First-principles data

We ran DFT-PBEsol on YScInN3 (P3m1) and found that its m_e* is 0.47 m₀.
We ran rSCAN on SrBaHfZrO6 (P4/mmm) (remark: doubtful: the result may have an error that comes from the set-up or the analysis) and found that its m_e* is 0.50 m₀.
We ran DFT-r2SCAN on YNbO4 (P21) (ε_[001] = +1.5%, uniaxial) and found that its m_e* is 1.77 m₀.
When 14H-SiC ((10-10) plane strained biaxially by -1.5%) is calculated with DFT-PBE, the m_e* is 0.45 m₀. Experiment gives unstrained SiC (α, wurtzite, P63mc) an electron mass of 0.6 m_e.
When alpha-quartz SiO2 (P3121) is calculated with r2SCAN+rVV10, the m_e* is 0.49 m₀. As measured, SiO2 (amorphous) has an electron mass of 0.5 m_e (film, tunnelling effective mass, thermally grown thin oxide, Fowler-Nordheim tunnelling).
We ran DFT-PBE on In2GaAlO6 (P-6m2) and found that its m_e* is 0.22 m₀.
When Sc2InGaO6 (R3) ((0001) plane strained biaxially by +1.5%) is calculated with DFT-PBEsol, the m_e* is 0.42 m₀.
When a sheet of GeSb2Te4 is calculated with DFT-PBEsol, the m_e* is 0.09 m₀.
When TiRuO3 (R-3) is calculated with revTPSS (remark: doubtful: the gap is so narrow that the bands may be inverted), the m_e* is 1.03 m₀.
We ran DFT-PBE on La2FeGaO6 (R-3) (remark: doubtful) and found that its m_e* is 3.51 m₀.
When CdHgPBr (Pmm2) (at 4 GPa) is calculated with DFT-PBEsol, the m_e* is 0.16 m₀.
When In3GaSe2S2 (P3m1) is calculated with r2SCAN+D3(BJ), the m_e* is 0.15 m₀.
When ordered Ti0.5Zr0.5O2 (R-3m) (at a pressure of 5 GPa) is calculated with DFT-PBEsol, the m_e* is 1.50 m₀.
We ran DFT-PBEsol on brannerite-type ZnV2O6 (C2/m) (ε_[010] = -3.6%, uniaxial) (remark: doubtful) and found that its m_e* is 1.51 m₀.
We ran PBE+D3 on diamond (C) (remark: doubtful: the result may have an error that comes from the set-up or the analysis) and found that its m_e* is 0.40 m₀. Experimentally, C (Fd-3m) has an electron mass of 0.386 m_e (diamond, single crystal, conductivity, time-resolved cyclotron resonance).
We ran DFT-PBEsol on Cd3MnTe4 (Pmm2) ((001) plane strained biaxially by +3%) and found that its m_e* is 0.12 m₀.
We ran revTPSS on Li2BiNbO6 (Fm-3m) and found that its m_e* is 0.26 m₀.
When Pb3Ti2SnO9 (Pm) ((001) plane strained biaxially by +2.25%) is calculated with LDA+U, the m_e* is 0.88 m₀.
We ran DFT-r2SCAN on Ge5Si7 (Cm) (remark: doubtful) and found that its m_e* is 0.28 m₀.
When ferroelectric LiNbO3 (R3c) (ε_[1-100] = -3%, uniaxial) is calculated with DFT (LDA) (remark: doubtful), the m_e* is 1.17 m₀.
When WSSe (Cm) ((100) plane strained biaxially by +1.6%) is calculated with PBE+D3(BJ), the m_e* is 0.47 m₀.
When ordered In0.25Ga0.75N (Pm) (ε_[010] = -1%, uniaxial) is calculated with SCAN, the m_e* is 0.13 m₀.
When ordered Ge0.5Sn2.5N4 (F-43m) is calculated with SCAN, the m_e* is 0.11 m₀.
We ran DFT-r2SCAN on ZnCl2 (R-3m) (remark: doubtful) and found that its m_e* is 0.38 m₀.